First-principles data

Calculations on In₃GaAl₂Sb₆ (indium gallium aluminum antimonide) in P4̄m2 (+2% biaxial strain in the (001) plane, other dimensions held) with MACE-MPA-0 (machine-learned potential) yield a lowest zone-centre optic mode frequency (negative when imaginary) of 34.74 cm⁻¹.
With DFT-PBEsol, we obtain for CaLaAlO₄ (calcium lanthanum aluminum oxide) in I4mm a lowest zone-centre optic mode frequency (negative when imaginary) of 133.8 cm⁻¹, a relative permittivity ε_r (electronic contribution, averaged over directions) of 4.321, a n_∞ (orientational average) of 2.079 and a n_e − n_o of 0.026.